Calculated properties

the elementary step RuO3(OH)* + H* → RuO3* + H2O* on Al/Ru-terminated RuAl(110) was studied in rev-vdW-DF2 (remark: this method puts whole depositions too far uphill), where its energy of reaction with all species adsorbed separately equals 0.74 eV. Within r2SCAN+rVV10//rev-vdW-DF2, the reaction SiHCl3* → SiHCl2* + Cl* on Si-terminated TaSi2(10-12) precovered with 7.9 Br per nm² (1.53 nm² cell) (remark: not checked against measurements; the surface itself rearranges; the layer rearranges into a lower form than its reference; the layer rearranges into a higher form than its reference, and a lower one may exist; the layer has a lower arrangement that the search missed; may include a further rebuilding of the surface) is found to have an energy of reaction with all species adsorbed separately of 1.15 eV. the splitting of CCHCHCCHC* into CHCCHCHC* + C* on Mo/Si mixed-terminated MoSi2(110) (tetragonal phase) was studied in optB88-vdW//rev-vdW-DF2 (remark: not checked against measurements), where its energy of reaction with all species adsorbed separately equals 0.20 eV. the reaction Ti(CH3CH(CH3)O)2* → Ti(CH3CH(CH2)O)(CH3CH(CH3)O)* + H* on Si/Ti-terminated C54-TiSi2(131) (axes a < b < c) was studied in rev-vdW-DF2 (remark: this method puts whole depositions too far uphill), where its energy of reaction with all species adsorbed separately equals 0.29 eV. Within r2SCAN+rVV10//rev-vdW-DF2, CHC* + O* → C2* + OH* on Ir(100) (remark: not checked against measurements) is found to have an energy of reaction with all species adsorbed separately of 0.69 eV. H transfer from adsorbed N2H4 to adsorbed acac, giving Hacac* + NH2NH*, on Pt(111) (Hacac: acetylacetone (enol), acac: acetylacetonate) was studied in RPBE//rev-vdW-DF2 (remark: not checked against measurements), where its energy of reaction with all species adsorbed separately equals 0.07 eV. Within RPBE//rev-vdW-DF2, HCOOH* → CHOH* + O* on Rh(111) already carrying 3.0 × 10¹⁴ CH2CHCH2/cm² (periodic surface cell of 1.01 square nanometres) (remark: not checked against measurements) is found to have an energy of reaction with all species adsorbed separately of 0.56 eV. The reaction I* + H* → HI(g) (recombinative desorption) at the two atoms of one dimer (Ge-I and Ge-H) on otherwise chlorine-terminated Ge(001) 2x1 surface (2.56 nm² simulation cell) was studied in HSE06-D3(BJ)//r2SCAN+rVV10 with a ωB97M-V cluster correction (remark: not checked against measurements), where its reaction energy to the separated products equals 2.35 eV. The reaction Si-N + HBr → Si-Br + H-N of one molecule with one Si-N bond in Si40O40N18C10H14 model of amorphous SiOCN with 11 at.% hydrogen (one representative 1.73 Å bond, attacked Si coordinated by 3 O and 1 N, leaving N by 3 Si at 115° and 122° to that bond) was studied in r2SCAN+rVV10 (remark: this method missed its lab check on reaction energies; the glass is a bond-switching model), where its E(product) − E(empty glass) − E(free molecule) equals 0.59 eV. Within optB88-vdW//rev-vdW-DF2, the reaction Al(C2H5)2Cl* → Al(C2H5)2* + Cl* on Al/Cu-terminated η2-CuAl(001) (axes b < c < a) (remark: this method puts whole depositions too far uphill) is found to have an energy of reaction with all species adsorbed separately of 0.15 eV. Within rev-vdW-DF2, the reaction ZrBr4* + Si* → ZrBr3* + SiBr* on Si-terminated ZrSi2(021) (axes c < a < b) (remark: this method puts whole depositions too far uphill) is found to have an energy of reaction with all species adsorbed separately of -0.41 eV. Within r2SCAN on r2SCAN+rVV10 geometries, the reaction Si-O + H2 → Si-H + H-O of one molecule with one Si-O bond in non-crystalline SiO2 of normal mass density from a bond-switching simulation (site selected for a low-lying product state, Si–O distance 1.64 Å, first shell of 4 O for the attacked Si and 2 Si for the leaving O, Si–O–Si = 143°) (remark: the same calculation in r2SCAN+rVV10 missed its lab check on reaction energies; the glass is a bond-switching model) is found to have an E(product) − E(empty glass) − E(free molecule) of 0.31 eV.